Simulation summary

According to GGA-PBEsol, Mg5TiIr6 (001) (Immm) (thickness t = 13.0 Å) has a work function of 4.2 eV.
According to vdW-DF3-opt2, Au3Sn2Ge2 (001) (C2/m) (thickness t = 18.7 Å) has a work function of 4.8 eV.
At the GAM level, the (010) surface of CuGe2P3 (Cc) (17.0 Å film) (remark: doubtful) shows a work function of 4.7 eV.
At the GGA-PBEsol level, LaO (110) (I-43m) (thickness t = 10.5 Å) shows a work function of 2.3 eV.
At the r2SCAN+D3(BJ) level, CaNbRh2 (110) (P4/mmm) (thickness t = 11.1 Å) shows a work function of 3.5 eV.
At the HSE level, Ti5WCo4 (110) (P4/mmm) (thickness t = 4.3 Å) shows a work function of 4.2 eV.
According to GGA-PBEsol, Mg3La3PdIn2 (10-10) (P-62m) (thickness t = 6.6 Å) has a work function of 2.9 eV.
According to r²SCAN, VNi5 (110) (C2/m) (thickness t = 12.5 Å) has a work function of 4.8 eV.
According to GGA-PBEsol, the (100) surface of Mn2CrCGe (I4/mcm) (7.8 Å film) has a work function of 3.8 eV.
At the HSE level, Nb5AlSn2 (101) (I4/mcm) (thickness t = 4.6 Å) shows a work function of 4.1 eV.
According to HISS, a (100) surface slab of BaRh2GeP (thickness: approx. 8 Å) has a work function of 3.9 eV.
At the SCAN+rVV10 level, SrPdSi (001) (P213) (thickness t = 13.0 Å) shows a work function of 3.3 eV.
At the HSE level, IrSn2 (311) (Fm-3m) (thickness t = 7.7 Å) shows a work function of 4.6 eV.
At the AM05 level, a (100) surface slab of YFe4Ge2 (thickness: approx. 7 Å) shows a work function of 4.3 eV.
According to HSE, a (010) surface slab of In5Ge (t ≈ 8 Å, outermost In atoms replaced with Sn) has a work function of 3.7 eV.
At the GGA-PBEsol level, the (100) surface of HfTi2N (Cmmm) (11.4 Å film) shows a work function of 4.2 eV.
At the GGA-PBEsol level, MgZrPdZn (110) (F-43m) (thickness t = 9.2 Å) shows a work function of 3.9 eV.
According to mBEEF, Ca4SnP (101) (P4/mmm) (thickness t = 16.4 Å) has a work function of 2.1 eV.
According to r²SCAN, Ta7Cr6 (10-11) (R-3m) (thickness t = 8.4 Å) has a work function of 4.1 eV.
According to r2SCAN+SOC, V3Ag2 (110) (I4/mmm) (thickness t = 4.2 Å) has a work function of 4.4 eV.
At the r²SCAN level, the (110) surface of YbAu2 (I4/mmm) (12.9 Å film) shows a work function of 3.4 eV.
According to r2SCAN+SOC, Nb3Al2 (100) (P4/mbm) (thickness t = 10.4 Å) has a work function of 4.2 eV.
According to r2SCAN-L, the (110) surface of TiPdNiSn (F-43m) (6.6 Å film) has a work function of 4.4 eV.
At the HSEsol level, the (010) surface of Sr2Ni2As2N (C2/m) (5.9 Å film) shows a work function of 3.9 eV.
According to r²SCAN, Fe4Ni5 (100) (I4/mmm) (thickness t = 7.5 Å) has a work function of 4.2 eV.
According to MS-PBEl, Hf2RuGe2 (100) (P4/mbm) (thickness t = 9.6 Å) has a work function of 4.0 eV.
According to LDA, Ti2Bi (100) (I4/mmm) (thickness t = 8.1 Å) (remark: doubtful: the cells may differ in a second way, such as a distortion that only some of them made, so their differences needn't come from the stated change) has a work function of 4.2 eV.
According to LDA, Zr2Co2Sn (110) (Cmmm) (thickness t = 3.7 Å) has a work function of 3.6 eV.
According to GGA-PBEsol, the (010) surface of Y6BiSe5 (C2/m) (18.4 Å film) has a work function of 2.9 eV.
At the LDA level, CaFe2Si2 (101) (I4/mmm) (thickness t = 7.2 Å) shows a work function of 4.4 eV.
At the r²SCAN level, the (10-10) surface of La2RuIr3 (P63/mmc) (4.7 Å film) shows a work function of 2.6 eV.
According to GGA-PBEsol, the (110) surface of TiAu2Al (P4/mmm) (6.5 Å film) has a work function of 4.5 eV.